Li₃WRh₄ (space group I4/mmm, tetragonal) by DFT (r2SCAN) -> theoretical band-gap energy 0.0 eV